Calculated properties

[PBEsol on r²SCAN geometries] Nb2N (No. 162), Cr diffusing by the vacancy mechanism, Nb-site substitutional–vacancy pair, vacancy also on the Nb site: m_Cr, lowest-energy state = 1.10 μB
[r2SCAN] Ti2N (No. 136), Cr diffusing by the vacancy mechanism, Ti-site substitutional–vacancy pair, vacancy also on the Ti site: magnetic moment of Cr at the transition state = 2.25 μB, relaxation volume at the saddle point = -4.7 Å^3, minimum Cr-N distance at the transition state = 2.00 Å
[RPBE on r²SCAN geometries] Ti3SiC2 (No. 194), substitutional Cr on the Ti site (Cr_Ti), energetically preferred site among the inequivalent ones: Cr site moment, m(Cr) = 1.16 μB